Simulation summary

Ti at the Σ3 (111)[1-10] symmetric tilt grain boundary in bcc Mo, substituting for Mo, 1.45 solute atoms per nm²; LAK + Landauer transport (remark: the same calculation in r2SCAN missed its lab check on pure metals' clean boundaries; the solute hardly binds there; the solute's site lies off the boundary plane; may not be converged); segregation-induced change in GB specific resistance: 0 fΩ m²; resistance–area product (RA): 0.807 fΩ m²; mean reflection coefficient for electrons: 48.4 %; Landauer–Büttiker conductance per unit area: 0.5996 ×10¹⁵ S/m²